NaMo3Te3 [P63/m] by r2SCAN, from the optical spectrum => Drude plasma frequency 1.59 eV
MgZr3CN3 [Pm-3m] by r2SCAN, from the optical spectrum => Drude plasma frequency 4.57 eV
LaCuPO [P4/nmm] by r2SCAN+rVV10, from the optical spectrum => Drude plasma frequency 3.43 eV
Ca2Y2TeSe3 [I4/mmm] by r2SCAN, from the optical spectrum => Drude plasma frequency 4.45 eV
Tl3TaS2 [P-6m2] by r2SCAN+rVV10, from the optical spectrum => Drude plasma frequency 5.34 eV
MgSn2S4 [Fd-3m] by r2SCAN+rVV10, from the optical spectrum => Drude plasma frequency 3.30 eV
Ga4Hf4N4S3 [P-3m1] by r2SCAN+rVV10, from the optical spectrum => Drude plasma frequency 3.72 eV
Ca7ZrIrZn [P4/nmm] by r2SCAN, from the optical spectrum => Drude plasma frequency 2.81 eV